Calculated properties

r2SCAN gives SnGe4S5 (space group Immm, no. 71) a density of 4.582 g/cm³, a mean distance to the nearest neighbour of 2.664 Å, a lattice constant a of 3.860 Å, a lattice constant b of 5.489 Å, a lattice constant c of 19.48 Å and a mean distance from the S site to its 6 nearest neighbours of 2.744 Å. HISS gives Fe3Mn2Pt4Au3 (space group P2/m) a net magnetic moment of 1.08 μB per atom. r2SCAN predicts that Zn4Hg3Se3Te4 (space group R3m, no. 160) has a volume of 28.9 Å³ per atom. vdW-DF-cx predicts that KLaSn2O6 (space group P4/mmm, no. 123) has an elastic constant C33 of 290.1 GPa, an elastic constant C44 of 69.08 GPa, a Poisson's ratio (Hill average) of 0.261, a longitudinal speed of sound in a polycrystal of 6.519 km/s, a transverse speed of sound in a polycrystal of 3.710 km/s and an elastic Debye temperature of 511.2 K. HSE06+BSE predicts that CaBi2ZrO6 (space group R3, no. 146) (under 8 GPa) has a reflectance at 589 nm of 19.47 % and a refractive index at 589 nm of 2.580. PBEsol gives Pd4CoNiIn6 (space group I4/mmm) an elastic constant C13 of 124.0 GPa, an elastic constant C33 of 162.6 GPa, an elastic constant C44 of 65.88 GPa, a largest spin moment on one atom of 0.728 μB, a Poisson's ratio (Hill average) of 0.366 and a longitudinal speed of sound in a polycrystal of 4.291 km/s. DSH predicts that monoclinic benzene (C6H6) (under 2 GPa) has a computed smallest direct gap of 6.737 eV. HSE06 predicts that KIF6 (space group R-3m, no. 166) has an onset of strong absorption (10 per μm) of 5.045 eV, a reflectance at 589 nm of 5.677 %, a refractive index at 589 nm of 1.626, an extinction coefficient at 589 nm of 0.000, a refractive index at 193 nm of 0.353 and an extinction coefficient at 193 nm of 0.196.